| crystal | system | method | remark | result |
|---|---|---|---|---|
| amorphous InGaZnO4 of low density (4.75 g/cm³) | Ga atom (bonded to 4 O; 3.55 Å from the defect) at interstitial H (charge -1; as H on metal; nearest metals In at 1.7 Å, Zn at 2.8 Å, Ga at 3.6 Å and Ga at 3.8 Å) | LAK on r²SCAN geometries | such values missed their lab check; a learned potential made the glass; usually not the lowest form at this charge | quadrupole interaction constant C_Q of the ⁷¹Ga nucleus 24.1 MHz |
| amorphous SiO2 film surface with an areal OH density of 4.1/nm² | reaction O-H* + RuO4 → O-RuO3(OH)* at a full inhibitor layer of 2,2,6,6-tetramethyl-3,5-heptanedione (enol) (bound by Hthd + OH* → C11H19O2* + H2O; 1.4 per nm²), less one molecule per cell,, cell footprint 1.45 nm² | optB88-vdW//r²SCAN+rVV10 | not checked against measurements; one patch of a glass that a learned potential made; the slab has a lower form | transition-state energy relative to the separated reactants 0.62 eV; reaction barrier from the adsorbed state 1.26 eV; ΔE_TS, inhibited minus uninhibited surface, each at its best site 0.08 eV; energy of the adsorbed products relative to the separated reactants 0.45 eV |